Q: What does r2SCAN meta-GGA give for C replacing P (CP) in tetragonal Ge1 Hg2 P4 Si1 (I-4) (1 of 20 replaced)?
A: The lattice constant a is 5.650 Å, the c-axis lattice parameter is 10.65 Å, the average of the 4 shortest interatomic distances from the doping site is 2.088 Å and the relative change in volume per atom is -2.322 %.

Task: estimate the HSE12s result for a (11-20)-cut slab of Fe2 La1 Si1 (roughly 8 angstroms thick, using the ordered phase's crystallographic axes, outermost iron atoms replaced by nickel) (remark: doubtful).
Answer: work function Φ 3.43 eV

Q: What does PET-OMAD-S (machine-learned potential) give for monoclinic Ge1 Se1 Sn2 Te3 (Cm)?
A: The G_Hill is 17.80 GPa, the Young's modulus E in the Hill approximation is 45.89 GPa, the highest Γ-point phonon frequency of the simulation cell is 182.2 1/cm, the mixing enthalpy with respect to C2/m Sn2GeTe4 and C2/m Sn2GeSe4 is -0.068 meV per atom, the ν_H is 0.289 and the speed of sound (longitudinal, polycrystalline) is 3.076 km/s.

Q: What does rSCAN give for the tetragonal Au1 Zr1 (101) surface (P4/mmm) (slab thickness = 9.8 Å)?
A: The N(E) within ~0.2 eV of E_F is 1.167 states/eV per atom.

Task: estimate the DFT (PBEsol) result for the (11-20) surface of HfZrBiSb (P-3m1) (10.3 Å film).
Answer: N(E) within ~0.2 eV of E_F 0.679 states/eV per atom

Task: estimate the HSE06 hybrid DFT result for the monoclinic Cu2 Ni1 Rh1 (010) surface (C2/m) (slab thickness = 6.4 Å).
Answer: theoretical energy band gap 0.00 eV

Q: What does DFT-LDA give for monoclinic Ge4 Hf4 Ni1 Pd1 Pt2 (Cm)?
A: The hole effective mass m_h* harmonically averaged over directions is 0.443 m_0.

Task: estimate the r2SCAN meta-GGA result for tetragonal Al1 Cd1 Mn2 Ni12 (I4/mmm).
Answer: volume per atom 11.5 A^3/atom

Q: What does r2SCAN meta-GGA give for the (100) surface of Mg5Pt3 (I4/mcm) (10.2 Å film)?
A: The average nearest-neighbor distance is 2.638 Å, the slab thickness d between the centres of the outermost atoms is 9.345 Å and the shortest interatomic contact is 2.574 Å.

Q: What does HSEsol give for a 2D sheet of monoclinic At1 Br1 Mg1 (C2/m) (2 layers thick)?
A: The theoretical energy band gap is 3.66 eV.

Task: estimate the rev-vdW-DF2 result for WMo2ReS8 (Cm).
Answer: theoretical energy band gap 0.00 eV

Task: estimate the BEEF-vdW result for tetragonal Cu5 Pd4 (I4/mmm).
Answer: N(E) within ~0.2 eV of E_F 0.500 states/eV per atom

Task: estimate the r2SCAN+SOC result for the hexagonal Bi2 Ga1 Hf6 (10-10) surface (P-62m) (slab thickness = 13.1 Å).
Answer: work function Φ 3.80 eV

Task: estimate the r2SCAN meta-GGA result for a neutral Pt antisite on the Th site (PtTh) in hexagonal In1 Pt1 Th1 (P-62m) (27-site supercell).
Answer: N(E) within ~0.4 eV of E_F 0.528 states/eV per atom

Task: estimate the DFT-LDA result for S replacing Te (STe) (site 5 of 6) in triclinic Cd1 Mg3 Te6 Zn2 (P1) (1 of 24 replaced) (remark: doubtful: it includes the strain energy of another functional's geometry).
Answer: energy of substitution -1.16 eV

Task: estimate the HSE06 hybrid DFT result for a neutral Ge vacancy (4-fold site) in Sr2Au4ZnGe3 (P-4m2) (30-atom cell).
Answer: N(E) within ~0.4 eV of E_F 0.355 states/eV per atom